First-principles data

1. La3Bi2S (P-3m1, trigonal), (11-20) face, 4.5 Å film: DFT (r2SCAN) calculated band gap 0.0 eV
2. Ir4Pt4CuNi5 (P-1): hybrid DFT (HSE06) calculated band gap 0.0 eV
3. MgNi2In, (10-10) film, about 11 Å thick (on the ordered crystal's own axes), with Tl for the outermost In: hybrid DFT (HSE06) calculated band gap 0.0 eV
4. La2PdNiCu (P2_1/m, monoclinic), (010) face, 4.1 Å film: hybrid DFT (HSE06) calculated band gap 0.0 eV
5. Ti2N2S (Cmc2_1, orthorhombic), (010) face, 8.9 Å film: optPBE-vdW calculated band gap 1.5 eV
6. Ti6C5 (C2/m, monoclinic), (110) face, 13.1 Å film: DFT (r2SCAN) calculated band gap 0.0 eV
7. α-Ta2C (P-3m1, trigonal): HSE12s calculated band gap 0.0 eV; vs observed: band gap = 0 eV (a metal, no gap)
8. NaGaO2, slab cut parallel to the (010) plane, about 7 Å thick, with Ag for the outermost Na: hybrid DFT (HSE06) calculated band gap 2.5 eV
9. MgYPt4Al2, slab cut parallel to the (11-20) plane, about 9 Å thick (on the ordered crystal's own axes): hybrid DFT (HSE06) calculated band gap 0.0 eV
10. Sr3Au2In7 (C2/m, monoclinic), (100) face, 15.0 Å film: hybrid DFT (HSE06) calculated band gap 0.0 eV
11. PdZn8 (I4/mmm, tetragonal), (110) face, 11.5 Å film: HISS calculated band gap 0.0 eV
12. Ba5Ca, (10-10) film, about 13 Å thick ({11-20} on the underlying hexagonal axes), with Mg for the outermost Ba: hybrid DFT (HSE06) calculated band gap 0.0 eV
13. YRhTe (F-43m): hybrid DFT (HSE06) calculated band gap 1.0 eV
14. GaAl3BAs5 (Imm2, orthorhombic), (100) face, 7.7 Å film: HSEsol calculated band gap 1.1 eV
15. YSc3Al2N6 (Cm): DD-r2SCANH calculated band gap 1.7 eV
16. SnSO (P2_13, cubic): hybrid DFT (HSE06) calculated band gap 0.9 eV